Simulation summary

Task: estimate the r2SCAN meta-GGA result for Sc$_3$Ni$_8$Zn in #160.
Answer: energy of formation -0.44 eV/atom

Q: What does r2SCAN meta-GGA give for LaPtCu$_4$ in #216?
A: The energy of formation is -0.31 eV/atom.

Task: estimate the r2SCAN meta-GGA result for Pt$_7$InSn$_2$Bi$_2$ in #139.
Answer: energy of formation -0.35 eV/atom

Q: What does r²SCAN+rVV10 give for C$_8$H$_{11}$ClCoN$_3$O$_5$P in #12?
A: The energy of formation is -0.56 eV/atom.

Q: What does r2SCAN meta-GGA give for Y$_2$RuRh in #123?
A: The energy of formation is -0.61 eV/atom.

Task: estimate the r2SCAN meta-GGA result for Li$_4$Sc$_3$PaS$_8$ in #166.
Answer: energy of formation -1.92 eV/atom

Q: What does r2SCAN meta-GGA give for Pd$_8$InSn$_2$ in #12?
A: The energy of formation is -0.46 eV/atom.

Q: What does r²SCAN+rVV10 give for LiAg$_2$LaCl$_6$ in #146?
A: The energy of formation is -1.77 eV/atom.